(21-32) twin interface in hcp Os
functional: PBEsol + Landauer transport
remark: the same calculation in r2SCAN missed its lab check
specific resistance (resistance × area): 1.05 fΩ m²
mean electron reflection probability: 58.1 %
conductance per area from the Landauer formula: 0.5504 ×10¹⁵ S/m²

CoSi2(111) (bare, Si-Co-Si termination), surface Si atom (bonded to 3 Co and 3 Si, and to F of the adsorbate; 0.1 Å below the adsorbate-free surface's top heavy atom; one of 2 alike) beside reacted NF3 (split into N (on Co and Si) and 3 × F (on Si)), coverage 0.91 per nm²
functional: r²SCAN on r²SCAN+rVV10 geometries
remark: other products may be lower
Bader charge on Si in the ground state: 1.18 e
final-state Bader charge of Si, including the core-hole charge: 0.41 e

polar orthorhombic (Pca21) Hf0.5Zr0.5O2 with Se on 3.12% of the anion sites, stress-free, one quasi-random Hf16Zr16O62Se2 cell, single domain, axis 1 the long one and 3 along the polarization as counted from fluorite
functional: r²SCAN+rVV10
remark: not checked against measurements
elastic stiffness constant C11: 371 GPa
elastic stiffness constant C22: 348 GPa
elastic stiffness constant C33: 340 GPa
elastic stiffness constant C23: 125 GPa
elastic stiffness constant C13: 111 GPa
elastic stiffness constant C12: 166 GPa

V_O in a-In-Ga-Zn-O (In:Ga:Zn = 3:1:1), 168-atom sample no. 7
functional: DD-PBE0
remark: a learned potential made the glass; not checked against measurements
energy separation E_C − E_T for the +2/0 transition between the lowest-energy sites of the two charge states: -0.04 eV

surface reaction N2H4* → NH2NH* + H* over Rh(111) in the presence of 1.3 adsorbed acac groups per nm², 1.57 nm² cell, acac: acetylacetonate
functional: harmonic transition-state theory on r²SCAN+rVV10//rev-vdW-DF2
remark: the same calculation in rev-vdW-DF2 missed its lab check on clean surfaces' barriers; any barrier to entering the layer is left out; the slab's lower magnetic state isn't used
log10(s_r) at 300 °C, with s_r the reactive sticking coefficient without blocking by the layer: 0.0

β-Si3N4, Si_N-Vac_N, charge +1, spin 1/2, on the N site with 3 Si at a mean 1.73 Å and the N site with 3 Si at a mean 1.74 Å, about C1 symmetry, nucleus: Si with 4 N at 1.72 to 1.74 Å, 5.93 Å from the atom with the most spin
functional: r²SCAN on HSE06 geometries
remark: the isotropic part lacks core polarization
Si-29 contact hyperfine constant: -24.1 MHz
axial component b of the ²⁹Si hyperfine tensor (A∥ = a + 2b): -2.01 MHz

bilayer of H-MoSTe (Te-Mo-S from the bottom) on MoSe2 midway between AbA BaB and AbA CbC stacking, sites lettered from the bottom, anions in capitals, strained to a common lattice
functional: HSE06-D3(BJ) on r²SCAN+rVV10 geometries
remark: not checked against measurements
potential step (top vacuum minus bottom vacuum): -1494.4 mV

pristine TiN(100), Ta atom (bonded to 5 N, and to N of the surface) of intact adsorbed Ta(NMe2)5, coverage 0.86 per nm²
functional: r²SCAN on r²SCAN+rVV10 geometries
Bader charge on Ta in the ground state: 2.36 e
final-state Bader charge of Ta, including the core-hole charge: 1.87 e
adsorbate's uptake of Bader electrons in response to core ionisation (overstates the charge transfer): 1.20

ZrRhGe (Pnma), r2SCAN structure, axes b < a < c
functional: LAK
G/A (ballistic) across (001): 0.461 ×10¹⁵ S/m²
G/A (ballistic) across (100): 0.356 ×10¹⁵ S/m²
G/A (ballistic) across (010): 0.460 ×10¹⁵ S/m²
G/A (ballistic) across (110): 0.439 ×10¹⁵ S/m²
G/A (ballistic) across (101): 0.415 ×10¹⁵ S/m²
G/A (ballistic) across (011): 0.480 ×10¹⁵ S/m²

Sn in place of one Ni atom 0.5 Å below the Ni/Si-terminated NiSi(111) surface, axes b < a < c
functional: r²SCAN+rVV10 on rescaled rev-vdW-DF2 geometries
remark: the same calculation in rev-vdW-DF2 missed its lab check on pure metals; a host atom moved far off its site; reference state: metastable, as a structure with a displaced host atom lies over 1 eV lower
energy change on moving the impurity to this site from an equivalent site 4.0 Å below the surface: -3.37 eV

aqueous conversion of [Ru(C3H6NO2)(H2O)4]²⁺ (octahedral, doublet, ligand bound by 1 amine N and 1 carboxyl O) to [Ru(C3H7NO2)(OH)(H2O)4]²⁺ (octahedral, doublet, ligand bound by 1 carboxyl O, protonated at amine N), balanced by liquid water; ligand, in any protonation state: L-alaninate
functional: ωB97M-V/SMD//B3LYP-D4 with no outer waters
remark: not checked against measurements
standard Gibbs energy difference (products − reactants) at 25 °C: 24.9 kJ/mol

amorphous In-Ga-Zn oxide (In:Ga:Zn = 10:1:1), O atom (neighbours Ga at 1.84 Å (which has 4 O), In at 2.08 Å (5 O), In at 2.13 Å (5 O)), defect-free, quenched sample 1, 1 eV broadening, energy scale calibrated to ZnO's measured peak
functional: LAK with a full core hole on r²SCAN geometries
remark: not checked against measurements; a learned potential made the glass
O K-edge absorption cross section at the 1st of 2 peaks: 0.99 Mb
O K-edge absorption cross section at the 2nd of 2 peaks: 0.60 Mb

gaseous ZnEt(SiMe3)⁺, doublet, cation of: ethyl(trimethylsilyl)zinc
functional: ωB97X-D3(BJ)
Hirshfeld charge q(Zn): 0.48 e
total Hirshfeld charge of the C₂H₅ ligand: 0.11 e
Hirshfeld charge on the trimethylsilyl ligand: 0.41 e
Hirshfeld ρ_s(Zn): 0.15
Hirshfeld spin population on the ethyl ligand: 0.42
Hirshfeld spin population on the trimethylsilyl ligand: 0.42

the Σ3 (44-5)/(-2-27)[1-10] asymmetric tilt grain boundary in fcc Ir
functional: DFT-r2SCAN
remark: this method missed its lab check
grain boundary energy: 1.432 J/m²
grain boundary expansion (excess volume per unit area): 0.23 Å

interstitial F in amorphous In-Ga oxide (In:Ga = 1:5), at a site where it rests at charge -1 as a fluoride ion, with F bonded to Ga at 1.96 Å, In at 2.23 Å, Fermi level at the conduction band minimum, against ½F2
functional: HSE06 (relaxed in HSE06)
remark: a learned potential made the glass; not checked against measurements; one site in one model
charged-state formation energy (q = -1): -3.27 eV

hydroxylated monoclinic HfO2(-111), with 2.3 terminal OH and 2.3 bridging OH per nm², surface Hf atom (bonded to 7 O; 1.8 Å below the adsorbate-free surface's top heavy atom) beside reacted tBuCOOH (split into C5H9O2 (on Hf) and H (on O)), coverage 0.76 per nm²
functional: PBEsol ΔSCF on r²SCAN+rVV10 geometries
remark: its lab check passed, but had no case like this; its calibration, in a metal, may not carry over; other products may be lower; less sure for a transition metal in a compound
Hf 4f7/2 binding energy (referenced to the vacuum level of the adsorbate-free surface, calibrated to one measured line): 21.13 eV